First-principles data

Crystal & System & Functional & Remark & Quadrupole coupling C_Q of ¹⁷O [MHz] & Field-gradient asymmetry η \\
\hline
amorphous InGaZnO4 of low density (4.75 g/cm³) & O atom (bonded to 2 Ga and 1 Zn; 2.39 Å from the defect) at an O vacancy (charge +2; the missing O was bonded to 1 In and 2 Ga; nearest metals Ga at 1.9 Å, Ga at 2.0 Å, In at 2.4 Å, Ga at 3.3 Å and Ga at 3.5 Å) & DFT-r2SCAN & such values missed their lab check; a learned potential made the glass; the sign means little, as η is near 1 & -4.86 & 0.96 \\